Calculated properties

At the GGA-PBEsol level, Nb2CAs MAX phase shows a density of states within about 0.2 eV of the Fermi level of 0.366 states/eV per atom.

At the GGA-PBE level, Sn in Fm-3m shows a density of states within about 0.2 eV of the Fermi level of 0.542 states/eV per atom and a mean Fermi velocity of 14.62 10⁵ m/s.

According to WC, IrRhAl in P3m1 has a density of states within about 0.2 eV of the Fermi level of 0.855 states/eV per atom and a mean Fermi velocity of 3.394 10⁵ m/s.

At the DFT-LDA level, Ag2NiSn in Fm-3m (pressurized to 6 GPa) shows a density of states within about 0.2 eV of the Fermi level of 0.452 states/eV per atom and a mean Fermi velocity of 7.200 10⁵ m/s.